Calculated properties

Q: What does r2SCAN on r2SCAN+rVV10 geometries give for one Xe atom in amorphous SiO2 (at one cell's lowest site, centred 3.06 Å from the nearest atom of the undisturbed glass, closest contact Xe to O 3.18 Å) (remark: not checked against measurements; a learned potential made the glass)?
A: The solution energy (from the free gas, negative if bound) is 0.20 eV.

Q: What does LC-ωPBE-D3(BJ)/SMD//B3LYP-D4 give for the wet-etch step in which aqueous HF$_2$⁻ breaks the Si-O bond of the SiO$_2$ cluster model SiF$_3$-OSi(OH)F$_2$ (associative attack at 1 molar etchant, with 3 more water molecules included explicitly) (remark: this method missed its lab check)?
A: The Gibbs energy of the reactant complex relative to the separated reactants (25 °C) is 17.4 kJ/mol, the Gibbs energy of the first transition state relative to the separated reactants (Si-F forms and 2 H transfers, 25 °C) is 17.4 kJ/mol, the Gibbs energy of the first intermediate relative to the separated reactants (adduct, 25 °C) is -35.7 kJ/mol, the Gibbs energy of the second transition state relative to the separated reactants (Si-F forms and H transfer, 25 °C) is -15.5 kJ/mol, the Gibbs energy of the second intermediate relative to the separated reactants (adduct, 25 °C) is -43.3 kJ/mol and the Gibbs energy of the third transition state relative to the separated reactants (Si-O breaks and H transfer, 25 °C) is -37.7 kJ/mol.